Within rev-vdW-DF2, Al(C$_2$H$_5$)$_2$Cl on Al/Cu-terminated η2-CuAl(001) (axis setting b < c < a) is found to have an Al–Cl bond distance in the adsorbate of 2.38 Å.